{"formula": "Fm-3m CeO2(110) on R-3m SrCN2(01-12)", "xc": "r²SCAN+rVV10 with HSE06 band edges", "valence band offset E_v(CeO2) − E_v(SrCN2) [eV]": -1.40, "conduction band offset E_c(CeO2) − E_c(SrCN2) [eV]": -2.34}
{"formula": "ZnSnP2(110) (I-42d)/BaTiO3(110) (P4mm) heterostructure", "xc": "r²SCAN+rVV10 with HSE06 band edges", "valence band offset E_v(ZnSnP2) − E_v(BaTiO3) [eV]": 3.10, "conduction band offset E_c(ZnSnP2) − E_c(BaTiO3) [eV]": 1.53}
{"formula": "ZnTe(110) (F-43m)/Pb3O4(100) (Pbam) heterostructure", "xc": "r²SCAN+rVV10 with HSE06 band edges", "valence band offset E_v(ZnTe) − E_v(Pb3O4) [eV]": 1.52, "conduction band offset E_c(ZnTe) − E_c(Pb3O4) [eV]": 1.81}
{"formula": "F-43m InP(110) on Fm-3m CaS(100)", "xc": "r²SCAN+rVV10 with HSE06 band edges", "valence band offset E_v(InP) − E_v(CaS) [eV]": 1.28, "conduction band offset E_c(InP) − E_c(CaS) [eV]": -0.733}
{"formula": "InSb(110) (F-43m)/La2TiO5(001) (Pnma) heterostructure", "xc": "r²SCAN+rVV10 with HSE06 band edges", "valence band offset E_v(InSb) − E_v(La2TiO5) [eV]": 2.97, "conduction band offset E_c(InSb) − E_c(La2TiO5) [eV]": -2.04}
{"formula": "Na2S(111) (Fm-3m)/GaAs(111)B (F-43m) heterostructure", "xc": "r²SCAN+rVV10 with HSE06 band edges", "valence band offset E_v(Na2S) − E_v(GaAs) [eV]": -1.69, "conduction band offset E_c(Na2S) − E_c(GaAs) [eV]": 0.587}
{"formula": "MgAl2Se4(0001) (R-3m)/Ca2SnO4(010) (Pbam) heterostructure", "xc": "r²SCAN+rVV10 with HSE06 band edges", "valence band offset E_v(MgAl2Se4) − E_v(Ca2SnO4) [eV]": 1.83, "conduction band offset E_c(MgAl2Se4) − E_c(Ca2SnO4) [eV]": -0.689}
{"formula": "ScTaO4(010) (P2/c)/Bi2Se3(0001) (R-3m) heterostructure", "xc": "r²SCAN+rVV10 with HSE06 band edges", "valence band offset E_v(ScTaO4) − E_v(Bi2Se3) [eV]": -2.37, "conduction band offset E_c(ScTaO4) − E_c(Bi2Se3) [eV]": 3.21}